Calculated properties

AgHgInTe3 (Cm); HSE06 (remark: doubtful: it includes the strain energy of another functional's geometry); formation energy: -0.36 eV/atom
Mg8TiSi3O16 (Pm); r²SCAN; lattice constant a: 4.815 Å; lattice constant b: 5.982 Å; lattice constant c: 10.21 Å; density: 3.291 g/cm³; mean distance to the nearest neighbour: 1.784 Å; β of the conventional cell: 90.02 °
NbWMoTe6 (Cm); r2SCAN+rVV10; mean distance from the Te site to its 3 nearest neighbours: 2.745 Å
C6H4BClF3PO2 (C2/c); rVV10; volume: 13.1 Å³/atom
Ge3S2Se2Te2 (P3m1); rev-vdW-DF2; formation energy: -0.12 eV/atom
Ir3RuO8 (R-3); GGA-PBEsol; formation energy: -0.90 eV/atom
AgNi3Sn3 (Cm); r²SCAN; density of states within about 0.2 eV of the Fermi level: 0.430 states/eV per atom
Cs3ReO4 (I-42m); r²SCAN; hole mass (harmonic mean over directions): 3.178 m_e
VNiGa (P63/mmc); HSE06; calculated band gap: 0.00 eV
C16H16N2S4 (P-1); rVV10; volume: 10.6 Å³/atom
C4H3N3 (Pc), at a pressure of 1.5 GPa; HSE06+D3(BJ) (remark: without LO-TO splitting); highest zone-center phonon: 3305 cm-1
ZrRu2N (P4/nmm), in the ZrNb2N lattice; r²SCAN; density of states within about 0.2 eV of the Fermi level: 0.785 states/eV per atom; spin polarisation near the Fermi level: -23.95 %; largest spin moment on one atom: 0.996 μB
FeCoMn (Pnma), uniaxial strain ∥ [010]: +1%; MACE-MPA-0 (machine-learned potential); energy relative to the unstrained cell: 0.988 meV/atom; uniaxial stress, positive in tension: 2.880 GPa
PbAu2SiSe4 (I222); MS0; calculated band gap: 1.61 eV
ZnSbSe2I (C2/m); SevenNet-0 (machine-learned potential) (remark: doubtful: it relaxed to a cell whose proportions differ from the given one's by over 8%); bulk modulus: 12 GPa
In2TiF6 (P-3m1), uniaxial strain ∥ [1-100]: +0.8%; GGA-PBEsol; volume: 15.8 Å³/atom
L12 FePd3, at a pressure of 2.5 GPa; LDA (remark: doubtful); mean Fermi velocity: 2.467 10⁵ m/s
CoPt2Fe (P4/mmm); GGA-PBEsol; volume: 13.2 Å³/atom
In2SnTe (I-42d); SevenNet-l3i5 (machine-learned potential); formation energy: -0.15 eV/atom
Ag2HgSiS3Te (Cm), biaxial ε∥ = +1%, (010) plane; r²SCAN; volume: 24.5 Å³/atom
SrNiSb2O6 (R3); GGA-PBEsol; volume: 14.0 Å³/atom
WSe2 (R-3m); r2SCAN+rVV10; density of states within about 0.2 eV of the Fermi level: 0.394 states/eV per atom
Cu2C3S3 (P-1); r²SCAN; density of states within about 0.4 eV of the Fermi level: 0.208 states/eV per atom
Eu2SnSeTe2 (Immm); PET-OMat-S (machine-learned potential); formation energy: -1.30 eV/atom
Cs2AuCuTe2 (C2/m); r²SCAN; volume: 43.8 Å³/atom
La2Ni4InSi3 (P-4m2), -4.5% strain along the [100] axis, no transverse cell relaxation; GGA-PBEsol; density of states within about 0.2 eV of the Fermi level: 0.705 states/eV per atom; energy relative to the unstrained cell: 22.65 meV/atom; uniaxial stress, positive in tension: -9.899 GPa
MgLa3O (Pm-3m), uniaxial strain ∥ [001]: +1%; r²SCAN; density of states within about 0.2 eV of the Fermi level: 0.725 states/eV per atom; energy relative to the unstrained cell: 0.643 meV/atom; uniaxial stress, positive in tension: 0.812 GPa
MgVIr4Ga2 (P4/mmm); GGA-PBEsol; magnetic moment: 0.12 μB/atom
AuAg2Sn3 (P63/mmc); sX-LDA; density of states within about 0.4 eV of the Fermi level: 0.324 states/eV per atom
SrBi2TiO6 (R3), at a pressure of 3 GPa; HSE06+BSE; binding energy of the lowest direct exciton: 0.487 eV; energy of the lowest bright exciton: 3.660 eV; refractive index at 589 nm with excitons: 2.644
corundum-type Mg4Ta2O9 (P-3c1); HSE06+BSE; binding energy of the lowest direct exciton: 1.055 eV; energy of the lowest bright exciton: 5.115 eV; refractive index at 589 nm with excitons: 1.998
Sc5PtAu4 (P4/mmm); HSE06; calculated band gap: 0.00 eV